crystal & system & theory & remark & O 1s core ionization energy (vacuum-level reference, calibrated using one measured peak) [eV] & O 1s binding energy shift relative to the substrate peak [eV] \\
\hline
amorphous SiO2 with 2.1 OSiMe3 and 2.1 OH per nm² & surface O atom (bonded to 2 Si; 4.9 Å below the surface's top heavy atom; one of 17 alike) & PBEsol ΔSCF on r2SCAN+rVV10 geometries & its lab check passed, but had no case like this; one small patch, and a learned potential made the glass; the surface is metastable, as it has a lower form & 537.45 & -0.09 \\